Relaxed structures from a DFT study of N on P's site at the In core of the 30° Shockley partial in InP (F-43m)

They can include metastable forms and reference structures, such as a clean host or a free molecule. Learned potentials proposed many of the starting structures, and made any amorphous part.

The defect in the dipole's cell (In288NP287, charge +2), relaxed in r2SCAN:
576
Lattice="22.3452 -20.4671 0.9988 21.172 20.4671 -0.9253 0 0 16.707" pbc="T T T"
P 13.004 9.799 -0.403
P 27.515 9.78 -0.253
In 29.913 10.634 -0.339
In 15.425 10.661 -0.286
P 15.447 13.237 -0.283
P 17.891 6.396 -0.221
P 25.144 6.375 -0.182
In 20.311 7.23 -0.183
In 27.544 7.229 -0.246
P 20.283 9.785 -0.205
In 22.697 10.629 -0.2
P 22.7 13.185 -0.168
In 17.886 14.044 -0.185
In 25.107 14.035 -0.202
P 22.812 2.968 -0.092
In 17.966 3.843 -0.145
In 25.21 3.823 -0.117
P 17.962 16.605 -0.093
P 25.131 16.59 -0.123
In 20.388 17.473 -0.072
In 15.86 0.444 0.041
In 22.956 0.416 0.049
P 13.523 -0.48 0.141
P 20.55 -0.428 0.055
In 20.708 -2.981 0.18
In 13.551 -3.035 0.292
In 28.009 -2.997 0.255
P 30.525 -7.237 0.403
P 32.964 -3.762 0.388
In 11.18 -6.568 0.478
In 32.941 -6.349 0.499
P 11.229 -4.053 0.49
P 8.742 -7.292 0.618
In 6.349 -3.01 0.732
In 35.405 -3.004 0.816
P 6.388 -0.446 0.866
P 35.7 -0.438 1.034
In 4.054 0.466 0.983
P 42.888 -0.43 1.068
In 40.482 0.434 1.108
P 4.404 2.999 1.236
In 6.858 3.828 1.302
In 35.995 3.888 1.41
P 6.919 6.384 1.421
P 35.983 6.428 1.519
P 9.973 -0.639 1.63
In 33.539 0.658 1.555
In 9.357 7.197 1.621
P 11.892 2.922 1.719
P 33.568 3.138 1.696
In 31.153 7.271 1.707
P 31.14 9.815 1.732
In 11.791 10.658 1.673
In 14.301 3.829 1.85
P 14.242 6.388 1.768
P 28.764 6.396 1.84
P 16.644 9.806 1.815
In 26.31 10.63 1.843
In 28.801 3.848 1.885
P 21.523 6.379 1.914
In 16.663 7.242 1.853
In 23.932 7.227 1.904
P 23.903 9.781 1.887
In 19.07 10.634 1.879
P 19.087 13.194 1.906
P 26.307 13.183 1.873
In 21.505 14.045 1.926
P 19.182 2.981 1.965
P 26.425 2.966 1.977
In 21.593 3.825 1.984
P 21.563 16.605 2.011
In 23.977 17.468 1.989
P 24.202 -0.441 2.136
P 31.389 -0.445 2.125
In 12.243 0.41 2.143
In 19.352 0.431 2.146
In 26.6 0.417 2.112
In 21.931 -16.621 2.226
P 16.952 -0.424 2.191
P 19.513 -17.483 2.26
P 22.001 -14.064 2.322
In 24.421 -13.213 2.334
In 22 -6.391 2.342
P 21.937 -3.835 2.272
In 17.106 -2.978 2.302
In 24.35 -2.995 2.286
In 17.216 -13.187 2.369
P 24.445 -10.653 2.37
P 17.206 -10.639 2.413
In 19.617 -9.791 2.367
In 26.867 -9.811 2.42
P 19.588 -7.236 2.355
P 26.861 -7.247 2.395
In 14.757 -6.403 2.443
P 14.713 -3.847 2.407
P 29.25 -3.836 2.381
In 31.68 -3.005 2.439
In 29.283 -6.406 2.473
In 9.965 -3.105 2.473
P 31.724 -10.692 2.569
In 12.378 -9.816 2.56
P 12.361 -7.27 2.604
P 34.157 -7.229 2.613
In 7.536 -6.44 2.713
In 36.589 -6.409 2.819
P 7.561 -3.889 2.771
In 7.817 0.426 2.799
P 36.639 -3.836 2.906
In 39.089 -3.014 2.991
P 2.944 -0.438 3.082
In 0.552 0.435 3.125
P 39.276 -0.451 3.193
In 36.924 0.478 3.202
P 8.132 2.925 3.375
P 37.097 3.011 3.522
In 34.791 7.254 3.637
In 10.591 3.72 3.748
P 10.582 6.306 3.732
In 32.327 3.941 3.802
P 32.367 6.465 3.793
In 12.998 7.209 3.841
P 13.003 9.785 3.782
In 29.93 10.651 3.829
In 27.549 7.243 3.93
P 27.527 9.794 3.922
In 15.426 10.638 3.903
P 15.449 13.207 3.921
P 15.527 2.975 3.977
P 29.992 2.999 3.994
In 17.951 3.828 4.037
P 17.881 6.388 3.957
P 25.151 6.38 3.991
In 20.304 7.226 3.996
P 20.282 9.785 3.97
In 22.697 10.635 3.977
P 22.711 13.196 4.006
In 17.879 14.039 3.996
In 25.123 14.052 3.973
P 22.816 2.969 4.08
In 25.211 3.827 4.058
P 17.935 16.602 4.082
P 25.188 16.614 4.051
In 20.361 17.462 4.106
P 27.786 -0.456 4.236
P 20.591 -0.436 4.22
In 15.665 0.429 4.242
In 22.984 0.419 4.21
In 30.14 0.466 4.184
P 23.118 -17.478 4.315
In 25.544 -16.617 4.328
In 18.344 -16.608 4.364
P 25.622 -14.061 4.427
In 20.804 -13.202 4.417
P 23.212 -7.241 4.439
In 18.381 -6.395 4.447
P 18.323 -3.841 4.382
P 25.575 -3.845 4.395
In 20.724 -2.989 4.355
In 27.993 -3.01 4.445
P 13.225 -0.435 4.369
P 18.39 -14.054 4.454
In 28.049 -13.219 4.5
P 28.085 -10.656 4.521
P 20.815 -10.645 4.455
In 16.006 -9.802 4.514
In 23.231 -9.799 4.455
P 15.978 -7.252 4.512
In 25.631 -6.405 4.472
In 13.479 -2.986 4.473
P 13.607 -10.673 4.607
In 30.512 -9.816 4.638
P 30.522 -7.239 4.584
P 32.967 -3.771 4.589
In 11.118 -6.362 4.667
In 32.944 -6.365 4.682
P 11.062 -3.771 4.683
P 8.738 -7.265 4.791
In 6.434 -3.002 4.901
In 35.414 -3.003 4.999
P 6.716 -0.44 4.99
In 4.266 0.424 5.125
P 35.696 -0.432 5.315
P 42.845 -0.443 5.258
In 40.463 0.439 5.314
P 4.434 2.978 5.401
In 6.878 3.81 5.459
P 6.928 6.373 5.584
In 35.982 3.917 5.657
P 35.979 6.45 5.728
In 9.36 7.197 5.79
In 33.535 0.669 5.865
P 11.842 2.887 5.928
P 33.558 3.152 5.892
In 31.148 7.283 5.898
P 31.138 9.822 5.905
In 11.792 10.66 5.852
In 14.274 3.798 6.041
P 14.228 6.365 5.954
P 28.759 6.402 6.016
In 16.653 7.229 6.036
P 16.64 9.795 6.005
In 26.309 10.622 6.019
P 19.191 2.98 6.138
In 28.781 3.857 6.085
P 21.527 6.376 6.087
In 23.936 7.222 6.08
P 23.903 9.776 6.06
In 19.067 10.63 6.055
P 19.088 13.191 6.081
P 26.3 13.174 6.052
In 21.506 14.045 6.099
In 23.98 17.478 6.146
P 26.409 2.965 6.155
In 21.602 3.822 6.16
P 21.567 16.606 6.176
P 16.976 -0.435 6.289
P 24.166 -0.448 6.322
P 31.368 -0.448 6.305
In 19.37 0.429 6.283
In 26.552 0.415 6.305
P 19.502 -17.479 6.449
In 21.922 -16.616 6.41
P 21.996 -14.06 6.5
In 24.413 -13.204 6.513
P 24.442 -10.646 6.547
P 19.584 -7.236 6.541
In 21.996 -6.394 6.525
P 14.714 -3.859 6.532
P 21.931 -3.839 6.458
In 17.105 -2.987 6.457
In 24.342 -3 6.47
In 17.218 -13.182 6.561
P 17.205 -10.634 6.602
In 19.616 -9.79 6.551
In 26.865 -9.809 6.602
P 26.859 -7.246 6.573
In 14.762 -6.413 6.6
P 29.245 -3.837 6.565
In 31.674 -3.007 6.641
In 12.106 0.403 6.564
P 31.725 -10.693 6.744
In 12.385 -9.835 6.693
P 12.366 -7.287 6.691
In 29.281 -6.407 6.657
P 34.158 -7.228 6.798
In 7.531 -6.458 6.901
In 9.929 -3.104 6.911
In 36.587 -6.399 7.007
P 7.531 -3.91 6.989
P 36.631 -3.828 7.101
In 39.082 -3.011 7.178
P 2.969 -0.425 7.179
In 7.677 0.444 7.221
In 0.567 0.434 7.261
P 39.269 -0.451 7.395
In 36.904 0.455 7.526
P 8.089 2.963 7.575
P 9.931 -0.63 7.735
P 37.091 3 7.737
In 34.776 7.279 7.845
In 10.56 3.744 7.943
P 10.575 6.325 7.912
In 32.329 3.937 8.023
P 32.36 6.469 7.976
In 12.995 7.221 8.02
P 13.004 9.798 7.963
In 29.916 10.628 8.011
P 17.893 6.394 8.133
In 27.546 7.227 8.119
P 20.284 9.784 8.145
P 27.516 9.777 8.101
In 15.425 10.658 8.086
P 15.448 13.233 8.114
In 25.106 14.034 8.149
P 15.557 2.977 8.15
P 29.985 3.003 8.168
In 17.969 3.841 8.209
In 25.213 3.818 8.25
P 25.146 6.371 8.172
In 20.313 7.228 8.17
In 22.698 10.628 8.152
P 22.7 13.184 8.181
In 17.886 14.043 8.172
P 25.13 16.589 8.226
P 22.814 2.965 8.264
P 17.96 16.603 8.252
In 20.385 17.473 8.28
P 27.759 -0.454 8.399
P 20.552 -0.429 8.408
In 15.863 0.443 8.395
In 22.959 0.413 8.405
In 30.114 0.468 8.36
P 23.124 -17.479 8.485
In 25.553 -16.619 8.489
In 20.706 -2.983 8.533
P 13.524 -0.481 8.495
In 18.33 -16.614 8.558
P 18.391 -14.06 8.639
P 25.626 -14.062 8.594
In 20.803 -13.205 8.599
P 20.817 -10.649 8.634
In 23.232 -9.801 8.636
P 23.214 -7.244 8.618
In 18.367 -6.388 8.628
P 18.3 -3.831 8.562
P 25.575 -3.847 8.573
In 13.552 -3.036 8.644
In 27.991 -3.001 8.63
In 28.057 -13.229 8.667
P 28.088 -10.663 8.696
In 15.991 -9.792 8.698
P 15.959 -7.238 8.696
In 25.631 -6.405 8.652
P 13.582 -10.636 8.795
In 30.514 -9.815 8.814
P 30.526 -7.238 8.763
In 11.181 -6.571 8.829
P 11.23 -4.055 8.841
P 32.975 -3.758 8.777
In 32.944 -6.344 8.862
P 8.743 -7.297 8.967
In 6.349 -3.011 9.083
In 35.422 -2.943 9.197
P 6.387 -0.447 9.215
In 4.053 0.467 9.329
P 42.891 -0.431 9.436
In 40.483 0.426 9.503
P 35.649 -0.411 9.596
P 4.405 3.001 9.586
In 6.859 3.832 9.653
P 6.922 6.39 9.774
In 35.937 3.858 9.878
P 35.979 6.41 9.908
P 9.972 -0.639 9.979
In 9.36 7.207 9.976
In 11.795 10.683 10.033
P 11.892 2.921 10.073
P 33.528 3.101 10.069
P 14.243 6.387 10.124
In 31.148 7.28 10.085
P 31.138 9.823 10.089
In 14.302 3.828 10.204
P 28.765 6.388 10.201
In 16.666 7.238 10.21
P 16.65 9.8 10.177
P 23.905 9.779 10.239
In 19.075 10.632 10.232
In 26.312 10.628 10.197
P 26.307 13.183 10.224
P 19.186 2.979 10.319
P 26.431 2.964 10.343
In 21.598 3.823 10.341
In 28.818 3.835 10.293
P 21.526 6.377 10.267
In 23.935 7.224 10.26
P 19.094 13.191 10.258
In 21.51 14.042 10.277
In 23.98 17.467 10.339
P 31.285 -0.444 10.429
P 21.569 16.6 10.358
P 16.956 -0.424 10.545
P 24.192 -0.443 10.501
In 12.242 0.409 10.496
In 19.357 0.43 10.502
In 26.589 0.414 10.499
P 19.507 -17.488 10.631
In 21.925 -16.623 10.587
P 21.931 -3.838 10.627
In 24.342 -2.996 10.645
In 33.55 0.627 10.644
P 22.001 -14.066 10.678
In 17.206 -13.195 10.742
In 24.42 -13.214 10.69
P 24.445 -10.654 10.725
In 19.613 -9.794 10.725
P 19.585 -7.239 10.711
P 26.861 -7.249 10.75
In 21.996 -6.393 10.698
P 29.246 -3.84 10.741
In 17.106 -2.978 10.656
P 17.204 -10.644 10.772
In 26.867 -9.811 10.776
In 14.756 -6.402 10.796
In 29.282 -6.401 10.833
P 14.713 -3.847 10.76
In 9.964 -3.105 10.823
In 31.663 -2.954 10.811
P 31.731 -10.68 10.924
In 12.378 -9.815 10.912
P 12.36 -7.269 10.955
P 34.167 -7.199 10.977
In 7.537 -6.442 11.063
P 7.561 -3.89 11.122
In 7.817 0.427 11.149
In 36.587 -6.343 11.201
P 36.641 -3.76 11.31
In 39.11 -3.013 11.347
P 2.962 -0.44 11.434
In 0.575 0.436 11.478
P 39.289 -0.461 11.594
P 8.133 2.927 11.726
In 36.872 0.308 11.833
P 37.077 2.91 11.943
In 34.776 7.275 11.998
In 10.592 3.724 12.1
P 10.584 6.31 12.085
P 13.006 9.793 12.134
In 32.401 3.946 12.208
P 32.362 6.477 12.164
In 12.999 7.215 12.194
In 29.927 10.657 12.186
P 15.527 2.973 12.33
P 17.885 6.383 12.311
P 25.153 6.379 12.348
In 20.306 7.225 12.348
In 27.553 7.241 12.29
P 20.286 9.784 12.323
P 27.526 9.793 12.277
In 15.428 10.648 12.255
In 22.7 10.634 12.329
P 15.459 13.218 12.271
In 25.125 14.052 12.326
P 22.821 2.97 12.439
P 30.048 2.969 12.361
In 17.952 3.824 12.39
In 25.218 3.825 12.421
P 22.715 13.194 12.359
In 17.892 14.036 12.351
P 17.956 16.591 12.435
P 25.189 16.614 12.403
In 20.377 17.453 12.459
P 20.594 -0.434 12.58
P 27.801 -0.445 12.613
In 15.665 0.428 12.595
In 22.988 0.42 12.578
In 30.198 0.406 12.589
P 23.129 -17.476 12.667
In 18.302 -16.65 12.737
In 25.553 -16.611 12.68
P 18.323 -3.838 12.737
P 25.573 -3.845 12.749
In 20.724 -2.987 12.711
P 13.224 -0.434 12.722
P 18.384 -14.084 12.814
P 25.632 -14.053 12.781
In 20.794 -13.216 12.772
P 20.812 -10.655 12.81
In 23.228 -9.803 12.809
P 23.211 -7.244 12.793
In 18.382 -6.392 12.802
In 25.63 -6.405 12.825
In 13.478 -2.985 12.826
In 27.988 -2.997 12.799
In 28.059 -13.204 12.854
P 28.103 -10.637 12.874
In 16.007 -9.796 12.87
P 15.979 -7.247 12.867
P 30.564 -7.193 12.933
P 33.067 -3.635 12.931
P 13.605 -10.655 12.964
In 30.531 -9.778 12.99
In 11.117 -6.357 13.017
In 32.984 -6.249 13.029
P 11.06 -3.768 13.035
P 8.736 -7.26 13.146
In 6.435 -3.002 13.253
P 6.725 -0.441 13.343
In 35.524 -2.639 13.388
In 4.278 0.427 13.477
In 33.841 0.532 13.459
P 42.895 -0.455 13.615
N 35.845 -0.433 13.69
In 40.522 0.418 13.668
P 4.441 2.981 13.754
In 6.882 3.815 13.811
P 6.933 6.38 13.937
In 35.955 3.95 14.011
P 35.984 6.476 14.078
In 9.364 7.208 14.141
P 33.621 3.009 14.235
In 11.796 10.684 14.197
P 11.841 2.888 14.28
P 14.229 6.364 14.304
In 31.144 7.293 14.254
P 31.135 9.832 14.265
In 14.273 3.798 14.392
In 28.815 3.838 14.417
P 21.526 6.378 14.442
P 28.763 6.392 14.372
In 16.654 7.226 14.386
In 23.935 7.224 14.432
P 16.645 9.791 14.351
P 23.903 9.778 14.416
In 19.071 10.627 14.409
In 26.309 10.625 14.372
P 19.095 13.187 14.438
P 26.3 13.177 14.407
P 19.19 2.98 14.492
P 26.429 2.968 14.515
In 21.6 3.824 14.513
In 21.512 14.042 14.454
P 21.573 16.601 14.535
In 23.985 17.476 14.502
P 16.974 -0.433 14.643
P 31.632 -0.356 14.645
In 19.368 0.43 14.638
P 24.184 -0.442 14.689
In 26.576 0.417 14.672
P 19.527 -17.495 14.796
In 21.932 -16.613 14.761
P 21.934 -3.835 14.813
In 17.105 -2.985 14.812
In 24.346 -2.995 14.823
P 22.002 -14.058 14.852
In 17.223 -13.178 14.911
In 24.418 -13.199 14.865
P 24.449 -10.641 14.899
In 19.619 -9.787 14.903
P 19.588 -7.233 14.895
P 26.874 -7.235 14.923
In 21.999 -6.391 14.878
P 14.713 -3.855 14.886
P 29.274 -3.816 14.902
In 31.685 -2.904 14.94
In 12.104 0.403 14.918
P 17.21 -10.63 14.955
In 12.378 -9.82 15.044
In 26.872 -9.798 14.952
P 12.363 -7.275 15.044
In 14.762 -6.408 14.953
In 29.298 -6.384 14.997
P 31.732 -10.679 15.095
P 34.163 -7.198 15.136
In 7.53 -6.455 15.256
In 36.582 -6.345 15.324
P 7.53 -3.908 15.345
In 9.929 -3.103 15.265
P 36.652 -3.758 15.419
In 39.12 -3.001 15.529
P 2.989 -0.428 15.535
In 36.837 0.335 15.507
In 0.593 0.435 15.617
In 7.678 0.444 15.577
P 39.261 -0.446 15.709
P 8.089 2.964 15.928
P 37.097 2.903 16.016
P 9.93 -0.63 16.092
In 34.769 7.306 16.174
In 10.56 3.745 16.295
In 32.379 3.907 16.27
P 10.575 6.325 16.262
P 32.37 6.448 16.315
In 12.995 7.221 16.368
P 15.555 2.978 16.503
P 30.024 2.998 16.516
In 30.224 0.453 16.636
P 23.135 -17.478 16.837
In 25.561 -16.617 16.842
P 27.843 -0.442 16.753
In 18.316 -16.645 16.884
P 25.629 -14.06 16.946
In 20.8 -13.213 16.948
P 18.301 -3.828 16.916
P 25.59 -3.839 16.923
P 18.39 -14.081 16.983
In 28.059 -13.227 17.02
P 20.819 -10.653 16.986
P 28.09 -10.66 17.048
In 15.993 -9.786 17.046
In 23.234 -9.801 16.987
P 15.961 -7.233 17.048
P 23.221 -7.241 16.969
In 18.369 -6.385 16.98
In 25.639 -6.399 16.999
P 13.579 -10.615 17.144
In 30.515 -9.814 17.166
